First-principles data

With LDA, we obtain for ordered GaAs0.6Sb0.4 [R3m] (remark: doubtful: it includes the strain energy of another functional's geometry) a formation energy of -0.2 eV/atom.
Calculations on Y6Zn2AlIn3 [I4mm] with SG4 yield a formation energy of -0.5 eV/atom.
Calculations on Ge3C [P63mc] with PET-MAD-S 1.6 (machine-learned potential) yield a formation energy of 0.6 eV/atom.
Calculations on Ba2CN2Br2 [C2/m] with LDA yield a formation energy of -1.9 eV/atom.
With HSE06, we obtain for BaYAgSe3 [Cmcm] a formation energy of -1.8 eV/atom.
With PBEsol, we obtain for TiZr2S3Se3 [P3m1] (remark: doubtful: it includes the strain energy of another functional's geometry) a formation energy of -1.4 eV/atom.
With PET-OMAD-S (machine-learned potential), we obtain for BaMgSn2Te4 [P2/m] a formation energy of -0.7 eV/atom.
With r2SCAN, we obtain for Al7As4Sb3 [R3m] a formation energy of -0.4 eV/atom.
Calculations on Sc6Bi4SeS [C2/m] with LDA yield a formation energy of -1.2 eV/atom.
With HSE06, we obtain for Hf4InGaO2 [P-6m2] a formation energy of -1.3 eV/atom.
Calculations on MgInGaTe4 [I-4] with LDA (remark: doubtful: it includes the strain energy of another functional's geometry) yield a formation energy of -0.4 eV/atom.
With r²SCAN+rVV10, we obtain for Al4P2BiSb [P-4m2] (remark: doubtful: it includes the strain energy of another functional's geometry) a formation energy of -0.3 eV/atom.
Calculations on BaHBr2 [P2/m] with r2SCAN yield a formation energy of -2.0 eV/atom.
With r²SCAN+rVV10, we obtain for MoAu6Zn [P4/mmm] a formation energy of 0.1 eV/atom.
Calculations on PtAu3Al8 [Pm-3m] with HSE06 yield a formation energy of -0.6 eV/atom.
Calculations on SrGa4O7 [C2/c] with r²SCAN+D4 (remark: doubtful: it includes the strain energy of another functional's geometry) yield a formation energy of -2.3 eV/atom.